Computed values

cubic Fe2 Pd1 (space group #227) / DFT (r2SCAN) / calculated band gap 0.00 eV
monoclinic Pa1 Sb2 Se6 Tl2 (space group #12) / hybrid DFT (HSE06) / calculated band gap 1.86 eV
monoclinic As1 I3 Na1 (space group #12) / r²SCAN+rVV10 / calculated band gap 1.84 eV
monoclinic Cr1 Te4 V2 (space group #12) / hybrid DFT (HSE06) / calculated band gap 0.00 eV
tetragonal Hf1 Pd4 Sb4 Ti2 (space group #121) / hybrid DFT (HSE06) / calculated band gap 0.97 eV
trigonal Bi1 O6 Ru2 (space group #162) / hybrid DFT (HSE06) / calculated band gap 0.63 eV
Sr2ZnBiAs (space group P21/m) / r²SCAN+rVV10 / calculated band gap 0.52 eV
hexagonal Eu1 K3 O7 Si2 (space group #194) / hybrid DFT (HSE06) / calculated band gap 3.51 eV
orthorhombic Cl8 Li1 Na4 V1 (space group #65) / r²SCAN+U / calculated band gap 1.67 eV
monoclinic Br4 I1 Na1 Sn2 (space group #12) / r²SCAN+rVV10 / calculated band gap 2.49 eV
monoclinic Cr11 K3 S18 (space group #12) / hybrid DFT (HSE06) / calculated band gap 2.10 eV
trigonal Ac1 Fe1 O6 Te1 (space group #163) / hybrid DFT (HSE06) / calculated band gap 3.74 eV